{"compound": "Ru2CoB(001)", "space_group": "Pnma, orthorhombic", "method": "DFT (r2SCAN)", "surface energy [J/m²]": 2.7}
{"compound": "PtNiCo2(110)", "space_group": "P4_2/mmc, tetragonal", "method": "DFT (r2SCAN)", "surface energy [J/m²]": 2.4}
{"compound": "Rh3ZnGa2", "space_group": "P4/mmm", "system": "(102) surface", "method": "DFT (r2SCAN)", "surface energy [J/m²]": 1.9}
{"compound": "Ga3GeO6(211)", "space_group": "Ia-3, cubic", "method": "DFT (r2SCAN)", "remark": "perhaps lowered by a distortion", "surface energy [J/m²]": 0.1}
{"compound": "Cd2SbAs3(021)", "space_group": "C2, monoclinic", "method": "r²SCAN+rVV10", "remark": "may be polar", "surface energy [J/m²]": 0.6}
{"compound": "Cd5P2I4(150)", "space_group": "C222, orthorhombic", "method": "r²SCAN+rVV10", "surface energy [J/m²]": 0.4}
{"compound": "SnPd3Mg6(001)", "space_group": "P4/mmm, tetragonal", "method": "DFT (r2SCAN)", "surface energy [J/m²]": 0.5}
{"compound": "rock-salt ScN(100)", "method": "DFT (r2SCAN)", "surface energy [J/m²]": 1.4}
{"compound": "ReMo4Si3(100)", "space_group": "I4/mcm, tetragonal", "method": "DFT (r2SCAN)", "surface energy [J/m²]": 2.4}
{"compound": "Zn2SiO4-III(310)", "space_group": "Pnma, orthorhombic", "method": "DFT (r2SCAN)", "surface energy [J/m²]": 0.9}
{"compound": "Ga2CuHf10Sb5(110)", "space_group": "Cm, monoclinic", "method": "r²SCAN+rVV10", "surface energy [J/m²]": 1.8}
{"compound": "TaNbRe", "space_group": "I4mm", "system": "(103) surface", "method": "DFT-PBEsol", "surface energy [J/m²]": 3.0}
{"compound": "PdSrO3(010)", "space_group": "Pnma, orthorhombic", "method": "r²SCAN+rVV10", "remark": "may be polar", "surface energy [J/m²]": 1.5}
{"compound": "Ca2TeF2(01-11)", "space_group": "P-3m1, trigonal", "method": "DFT (r2SCAN)", "surface energy [J/m²]": 0.2}
{"compound": "Ba4O3", "space_group": "R-3m", "system": "(01-15) surface", "method": "r²SCAN+rVV10", "surface energy [J/m²]": 0.4}
{"compound": "In2SeS2(0001)", "space_group": "P-3m1, trigonal", "method": "r²SCAN+rVV10", "surface energy [J/m²]": 0.1}
{"compound": "Ag3Sr7(10-10)", "space_group": "P6_3mc, hexagonal", "method": "DFT (r2SCAN)", "surface energy [J/m²]": 0.4}
{"compound": "Ga4ZnHg3Cs4Te12(111)", "space_group": "C2/c, monoclinic", "method": "DFT (r2SCAN)", "surface energy [J/m²]": 0.3}
{"compound": "Ag3Eu6TlTe14(0001)", "space_group": "P6_3/mcm, hexagonal", "method": "r²SCAN+rVV10", "remark": "may be polar", "surface energy [J/m²]": 0.5}
{"compound": "YGdH2O2(111)", "space_group": "I-42d, tetragonal", "method": "DFT (r2SCAN)", "surface energy [J/m²]": 1.0}
{"compound": "Pd2Li(0001)", "space_group": "R-3m, rhombohedral", "method": "r²SCAN+rVV10", "surface energy [J/m²]": 1.3}
{"compound": "Zn5SeS4(100)", "space_group": "I-4m2, tetragonal", "method": "DFT (r2SCAN)", "surface energy [J/m²]": 0.5}
{"compound": "spinel Cr2CuTe4(111)", "method": "DFT (r2SCAN)", "surface energy [J/m²]": 0.6}
{"compound": "Ru3Ti3AsP2(21-31)", "space_group": "P-6, hexagonal", "method": "r²SCAN+rVV10", "surface energy [J/m²]": 2.2}
{"compound": "Ga4GeS4(100)", "space_group": "Pa-3, cubic", "method": "DFT (r2SCAN)", "surface energy [J/m²]": 0.7}
{"compound": "Sn3Ag6Ge4Si3P12(11-20)", "space_group": "R3, rhombohedral", "method": "r²SCAN+rVV10", "remark": "may be polar", "surface energy [J/m²]": 1.0}
{"compound": "KNiF5", "space_group": "P212121", "system": "(101) surface, no spin", "method": "DFT (r2SCAN)", "surface energy [J/m²]": 0.4}
{"compound": "SnBe2GeP4(213)", "space_group": "I-4, tetragonal", "method": "DFT (r2SCAN)", "surface energy [J/m²]": 1.1}
{"compound": "CuCoZr2Ge2(102)", "space_group": "I-42d, tetragonal", "system": "ISPIN = 1", "method": "DFT (r2SCAN)", "surface energy [J/m²]": 2.1}
{"compound": "Ca3Al2N4", "space_group": "C2/c", "system": "(101) surface", "method": "DFT (r2SCAN)", "surface energy [J/m²]": 1.2}
{"compound": "Pb3Ca2O8(10-1)", "space_group": "C2/m, monoclinic", "method": "DFT (r2SCAN)", "surface energy [J/m²]": 0.6}
{"compound": "W2Si3O12(01-15)", "space_group": "R-3c, rhombohedral", "method": "DFT (r2SCAN)", "surface energy [J/m²]": 1.1}